Computed values

A 2D slab of zirconium diselenide (in-plane uniaxial ε = +3%, ⊥ shortest lattice translation) was studied in r2SCAN meta-GGA, where its calculated smallest valence-to-conduction band gap at the same k-point equals 1.207 eV.
Ga2Ag2Ce (space group #139) was studied in PET-OMat-S (machine-learned potential), where its formation enthalpy equals -0.3 eV/atom.